First-principles data

compound  symmetry  system  theory  remark  result
(1 1 0)-oriented C3N2Ti8 surface  C2/m  5.1 Å film  GGA-PBEsol  -  density of states within about 0.2 eV of the Fermi level 1.142 states/eV per atom
AlCaCu2S4  I-42m  neutral S_{Al}, 32-atom cell, from the pure elements  HSE06  doubtful: it includes the strain energy of another functional's geometry  formation energy 4.56 eV
Ir3Ga2Al  P4/mmm  -  r²SCAN+SOC  doubtful: it includes the strain energy of another functional's geometry  formation energy -0.60 eV per atom
NbNiRu2  P4/mmm  Zr_{Nb}, 1 in 8  rev-vdW-DF2  -  density of states within about 0.4 eV of the Fermi level 0.861 states/eV per atom